single Cr atom on freestanding 1H-MoS2 monolayer with one S vacancy in the top S layer, adatom site after deposition from below; r2SCAN+rVV10 (remark: this method missed its lab check); z − z_mid, with z_mid the mid-plane of the sheet -2.94 angstrom
K–Y pair (neutral atoms, isolated), unrestricted formalism, lowest electronic state obtained; scalar-relativistic CCSD(T) (remark: unlike r2SCAN's); number of excess majority-spin electrons at a distance of 0.6 Å 0.00; number of excess majority-spin electrons at a distance of 1 Å 0.00; number of excess majority-spin electrons at a distance of 1.2 Å 2; number of excess majority-spin electrons at a distance of 1.3 Å 2
low-density non-crystalline InGaZnO4 (mass density 4.75 g/cm³), O atom (bonded to 1 In, 1 Ga and 1 Zn at 1.82 to 2.04 Å), melt-quench model no. 2, without defects; DFT-r2SCAN (remark: such values missed their lab check; a learned potential made the glass); C_Q(¹⁷O) 5.57 MHz; EFG asymmetry parameter η 0.17
aqueous [VCl2(OH)(H2O)3], octahedral, triplet; ωB97M-V/SMD//B3LYP-D4 with no outer waters; V–Cl Wiberg bond index 0.53; V-OH bond order (Wiberg) 0.89; lowest Wiberg index between vanadium and an aqua ligand 0.21; max. WBI(V–OH2) 0.28
a-HfO2 (6.7 OH/nm²), reaction [CH3S]* + HfCp(NMe2)3 → NMe2* + [CH3S]Hf(C5H5)(NMe2)2 (HfCp(NMe2)3 = (cyclopentadienyl)tris(dimethylamido)hafnium) at a full inhibitor layer of methanethiol (bound by MeSH + OH* → CH3S* + H2O; 3.3 per nm²), cell footprint 1.19 nm²; rev-vdW-DF2//r2SCAN+rVV10 (remark: not checked against measurements; one patch of a glass that a learned potential made); adsorbed-product state energy with respect to the isolated reactants -0.70 eV; ΔE_rxn (separated reactants → separated products) -0.09 eV
the reaction cyclo[CH(Si)CHCHCHCH]* → (Cp)* + Si* on Si-terminated PtSi(011) (axes b < a < c); harmonic transition-state theory on rev-vdW-DF2 (remark: this method missed its lab check on barriers); log10 k_fwd (s⁻¹) at 200 °C 6.3; log10 k_fwd (s⁻¹) at 300 °C 7.7; log10 k_fwd (s⁻¹) at 400 °C 8.6; log10 kb (s⁻¹ per site, unit coverages) at 300 °C 9.6
the reaction COOH* → CO* + OH* on Pt(111); harmonic transition-state theory on rev-vdW-DF2 (remark: this method missed its lab check on barriers); log10 k_fwd (s⁻¹) at 200 °C 7.6; log10 k_fwd (s⁻¹) at 300 °C 8.6; log10 k_fwd (s⁻¹) at 400 °C 9.3; log10 kb (s⁻¹ per site, unit coverages) at 300 °C 9.0
reaction Ru(cod)(CO)3(g) + 19 O3(g) → Ru(s) + 11 CO2(g) + 6 H2(g) + 19 O2(g), cod: 1,5-cyclooctadiene; optB88-vdW//rev-vdW-DF2 (remark: this method missed its lab check, putting depositions too far uphill); ΔE_elec of reaction -64.17 eV; thermodynamic driving force as ΔG of reaction at 200 °C, each gas at 1 bar -75.30 eV; thermodynamic driving force as ΔG of reaction at 300 °C, each gas at 1 bar -77.45 eV; thermodynamic driving force as ΔG of reaction at 400 °C, each gas at 1 bar -79.58 eV
the gas-phase dissociative ionization e⁻ + SnF(OH)2 → SnF(OH) + OH⁺ + 2 e⁻; CCSD(T)//ωB97X-D3(BJ) (remark: not checked against measurements); thermodynamic threshold energy at 0 K 14.58 eV
Ge–Mo pair (neutral atoms, isolated), unrestricted formalism, lowest electronic state obtained; scalar-relativistic CCSD(T) (remark: unlike r2SCAN's); number of excess majority-spin electrons at a distance of 1.2 Å 0.00; number of excess majority-spin electrons at a distance of 1.3 Å 2
tetragonal (P42/nmc) Hf0.5Zr0.5O2 doped with 6.25 at.% Ti (cation basis), Hf15Zr15Ti2O64 SQS supercell, one configuration, matched to the polar phase's (111) plane at +2% biaxial strain, own lowest-energy orientation; DFT-r2SCAN (remark: the same calculation in r2SCAN+rVV10 missed its lab check; the tetragonal cell is distorted, and is tetragonal only on average); total energy relative to the ferroelectric orthorhombic (Pca2_1) film 15.6 meV per formula unit
silicon (001)-2x1 passivated with chlorine except at the sites involved, reaction CH3* + H* → CH4(g) (recombinative desorption) at the two atoms of one dimer (Si-CH3 and Ge-H), calculated in a cell of 2.36 square nanometers; HSE06-D3(BJ)//r2SCAN+rVV10 (remark: r2SCAN+rVV10 missed its lab check on barriers; a higher saddle may lie on the way; other bonds change too; the surface rearranged as it relaxed); Ea 2.44 eV; reverse barrier height measured from the adsorbed product state 1.02 eV
a-In–Ga–Zn–O with cation ratio In:Ga:Zn = 2:1:3, Zn atom (bonded to 4 O; to 5 O without the defect; 2.37 Å from the defect) at an O vacancy holding two H (charge 0; as two H on metals; the missing O was bonded to 1 In and 2 Zn; nearest metals Zn at 2.2 Å, In at 2.2 Å, Zn at 2.4 Å, In at 2.9 Å and Zn at 3.2 Å); HSE06 on r2SCAN geometries (remark: such values missed their lab check; a learned potential made the glass); ⁶⁷Zn quadrupole coupling constant (C_Q) 56.1 MHz
diamond cubic Si [Fd-3m], vacancy of Si next to a vacancy of Si, charge -1, spin 1/2, about Cs symmetry, nucleus: Si with 3 Si at 2.34 to 2.35 Å, 5.89 Å from the atom with the most spin; DD-PBE0 on HSE06 geometries (remark: the ground state is unsure; may not be the lowest state of this charge; may be spin-contaminated; not the lowest state that a search found; the isotropic part lacks core polarization); ²⁹Si isotropic hyperfine coupling constant 229 MHz; anisotropic ²⁹Si hyperfine constant b (A∥ = a + 2b) 36.0 MHz
a-In–Ga–Zn–O with cation ratio In:Ga:Zn = 10:1:1, Ga atom (bonded to 5 O; 3.34 Å from the defect) at interstitial H (charge -1; as H on metal; nearest metals In at 1.8 Å, In at 1.9 Å, Ga at 3.1 Å, Ga at 3.3 Å and In at 3.3 Å); DFT-r2SCAN (remark: not checked against measurements; a learned potential made the glass; usually not the lowest form at this charge; includes a lasting rearrangement of the glass; without the cell's charged background, about 0.2 eV higher per unit of positive charge; with the core hole its sign may differ); Ga 1s binding energy shift in the initial-state approximation, relative to the Ga mean in the pristine film 0.32 eV; initial-state Ga 1s core-level shift (CLS) from the same atom's binding energy in the pristine structure 0.08 eV
amorphous In-Zn oxide (In:Zn = 1:5), Zn atom (bonded to 4 O; to 5 O without the defect; 2.39 Å from the defect) at an O vacancy (charge 0; the missing O was bonded to 4 Zn; nearest metals Zn at 1.5 Å, Zn at 1.8 Å, Zn at 2.0 Å, Zn at 2.4 Å and Zn at 3.2 Å); DFT-r2SCAN (remark: not checked against measurements; a learned potential made the glass; with the core hole its sign may differ); Zn 1s binding energy shift in the initial-state approximation, relative to the Zn mean in the pristine film 0.27 eV; initial-state Zn 1s core-level shift (CLS) from the same atom's binding energy in the pristine structure 0.49 eV
HfF4 adsorbed on the hydroxylated anatase TiO2 (001) surface (4.7 terminal OH nm⁻²), non-dissociative adsorption, θ = 0.78 nm⁻²; r2SCAN+rVV10 (remark: the real surface's reconstruction is left out); d_min(Hf_ads-O_surf) 2.14 angstrom; d_min(F_ads-Ti_surf) 1.97 angstrom; largest change in hafnium-fluorine bond length on adsorption 0.284 angstrom
aqueous species SbCl6⁻, singlet state, octahedral geometry; ωB97M-V/SMD//B3LYP-D4 with 12 explicit outer waters; Σq_IAO(outer H2O) -0.12 e
the reaction 13/3 AlH3(N(CH3)3)(g) + TiI4(g) → Al3Ti(s) + 4/3 AlI3(g) + 13/3 N(CH3)3(g) + 13/2 H2(g); r2SCAN+rVV10//rev-vdW-DF2 (remark: this method missed its lab check, putting depositions too far uphill); ΔE_elec of reaction -0.64 eV; thermodynamic driving force as ΔG of reaction at 200 °C, each gas at 1 bar -4.76 eV; thermodynamic driving force as ΔG of reaction at 300 °C, each gas at 1 bar -5.55 eV; thermodynamic driving force as ΔG of reaction at 400 °C, each gas at 1 bar -6.36 eV
an O vacancy in a stack of amorphous ZrO2 between TiN(001) electrodes with 5.2 more O per nm², 7.8 Å from the electrode's outer plane at interface 1, in the amorphous ZrO2, at a site bonded to 3 Zr, 8.6×10¹³ per cm²; DFT-HSE06 (remark: one site in one model; the defect moves or rebonds away from this site; includes another atom's leaving its site); defect charge q for the Fermi level at that of the electrode 2 e; number of electrons transferred from the defect to the electrode (Bader) 0.67; shortest Zr–Zr interatomic distance across the vacancy 3.19 angstrom
β-Ga2O3 [#12], directionally averaged; HSE06 (partly with r2SCAN force constants) + Boltzmann transport (3- and 4-phonon and isotope scattering) (remark: not checked against measurements); lattice thermal conductivity (T = 300 K, boundary mean free path Λb = 20 nm) 5.64 W/(m K); lattice thermal conductivity (T = 300 K, boundary mean free path Λb = 100 nm) 9.08 W/(m K); lattice thermal conductivity (T = 300 K, boundary mean free path Λb = 1000 nm) 13.6 W/(m K)
breaking of the Si–N bond by an aqueous HF2⁻ ion in a Si(OSiH3)(NH2)2-NHSiH3 cluster representing silicon oxynitride, 3 additional explicit H₂O, etchant at 1 mol L⁻¹, associative reaction path; PBE0-D3(BJ)/SMD//B3LYP-D4 (remark: this method missed its lab check; in ωB97M-V/SMD it lies below a neighboring minimum, so is no barrier from that side); G(TS2) − G(separated reactants) for H transfer at 25 °C 42.4 kJ mol⁻¹; Gibbs free energy of TS3 (H transfer) relative to the separated reactants at 25 °C 44.6 kJ mol⁻¹
a regular O atom near the interface of amorphous Al2O3 on amorphous InGa3Zn2O8, 0.7 Å into the amorphous Al2O3 from interface 1, total charge +1, reaction: O-H → H on another O, sought towards the channel's middle; DFT-r2SCAN (remark: one path at one site in one model; not checked against measurements); reverse activation energy 1.49 eV
loss of one F atom from adsorbed AlF2 to the W(110) surface, leaving AlF* and F*; RPBE//rev-vdW-DF2; reaction barrier measured from the adsorbed reactant 0.47 eV
amorphous indium gallium oxide with an atomic In:Ga ratio of 3:1, Ga atom (neighbours O at 1.83, 1.84 and 1.88 Å; nearest metal In at 3.14 Å; 1.79 Å from the defect) with the most spin in its sphere at an O vacancy (charge +1; the missing O was bonded to 2 In and 1 Ga; nearest metals Ga at 1.8 Å, In at 2.1 Å, In at 2.7 Å, In at 2.9 Å and In at 3.7 Å); HSE06 on r2SCAN geometries (remark: a learned potential made the glass; this form is never the stable one in HSE06); s-like net spin within the atom's PAW radius 0.095 electrons; spin-up minus spin-down p occupancy of the atom's PAW sphere 0.106 electrons; d-orbital spin population in the atom's PAW sphere 0.009 electrons
amorphous SiO2 with 4.1 OH per nm², tetrakis(dimethylamido)titanium adsorbed on a full inhibitor layer of bis(dimethylamino)dimethylsilane (bound by SiMe2(NMe2)2 + H* → SiC4H12N* + C2H7N; 2.1 per nm²), less one molecule per cell,, 1.45 nm² cell, gas at 10 Pa; transition-state theory on HSE06-D3(BJ)//r2SCAN+rVV10 (remark: not checked against measurements; one patch of a glass that a learned potential made; the reference layer relaxed to a lower form; the slab has a lower form; with estimated vibrations); log10 θeq of the intact molecule at 250 °C, neglecting reactions -7.9
wz-AlN:Ca,Hf with 8.33% Ca and 8.33% Hf as percentages of all cation sites, film orientation (0001), +3% biaxial strain, Al40Ca4Hf4N48 simulation cell, one quasi-random structure; DFT-PBEsol (remark: not checked against measurements); lattice parameter a 3.307 angstrom; unit-cell edge c 4.899 angstrom
Al [#225], free-standing 0.69 nm thick (111) film, [1-21] transport, 3 ML slab, 300 K; PBEsol on rescaled r2SCAN geometries (remark: not checked against measurements); width-normalized ballistic conductance at ΔEF = -0.2 eV 10.5 G₀/nm; width-normalized ballistic conductance at ΔEF = -0.1 eV 10.3 G₀/nm; width-normalized ballistic conductance at ΔEF = +0.1 eV 11.7 G₀/nm; width-normalized ballistic conductance at ΔEF = +0.2 eV 12.0 G₀/nm
the reaction Si(CH3)(OC(CH3)(CHC(CH3)(O)))* → SiOC(CH3)(CHC(CH3)(O))* + CH3* on Ir(111); optB88-vdW//rev-vdW-DF2 (remark: the same calculation in rev-vdW-DF2 missed its lab check); reaction barrier measured from the adsorbed reactant 1.12 eV
Y3Pt2Ga9 [#71], crystal structure from r²SCAN, cell edges a, b, c in order of increasing length; r2SCAN + spin-orbit coupling; average Fermi velocity 6.49 ×10⁵ m/s
CaF2 [#225], interstitial Na diffusion, path: the lowest for long-range travel, charge +1; DFT-r2SCAN (remark: not checked against measurements); migration barrier at a hydrostatic volumetric strain of -1.5% 2.630 eV; migration barrier at a hydrostatic volumetric strain of +1.5% 2.469 eV; activation energy for migration in the most favorable orientation, (001) biaxial strain of -2% 2.652 eV; activation energy for migration in the most favorable orientation, (001) biaxial strain of +2% 2.363 eV; Em under [110] uniaxial stress at -1% strain (most favourable orientation) 2.530 eV; Em under [110] uniaxial stress at +1% strain (most favourable orientation) 2.493 eV
amorphous-phase In2O3, O atom (bonded to 3 In at 2.06 to 2.10 Å), melt-quench model no. 3, without defects; LAK on r2SCAN geometries (remark: such values missed their lab check; a learned potential made the glass); C_Q(¹⁷O) 3.67 MHz